Compound  Space group  System  Method  Remark  Result
orthorhombic ordered Al0.6Ga0.4As  Imm2  -  PBE0  -  volume 23 Å³/atom
C49 zirconium disilicide  -  +1.5% uniaxial strain along [100]  PET-OMat-S (machine-learned potential)  without LO-TO splitting  highest zone-center phonon frequency 416 cm-1
tetragonal WRu3  I4/mmm  -  PBEsol  -  bulk modulus 338 GPa
trigonal CsInCdBr6  P312  -  mBEEF  -  formation energy -1.3 eV/atom
rhombohedral ScIn3O6  R3  -  r2SCAN  -  volume 12 Å³/atom
monoclinic Be3ZnSeTe3  Pm  -2% biaxial strain in the (100) plane  LDA  -  calculated band gap 1.3 eV
delta-WN  P-6m2  +2.25% shear strain between [0001] and [1-100]  HISS  without LO-TO splitting  highest zone-center phonon frequency 539 cm-1
Sr2CaSbBr2Cl  P4/mmm  -  r2SCAN  without LO-TO splitting  highest zone-center phonon frequency 193 cm-1